Crystal; Symmetry; Theory; Average Bader volume per Tl atom [Å³]; Average Bader volume per Zn atom [Å³]; Average Bader volume per Pd atom [Å³]; Average Bader volume per F atom [Å³]
Tl2ZnPdF6; P4/mmm; r2SCAN meta-GGA; 25.4; 8.7; 13.7; 12.8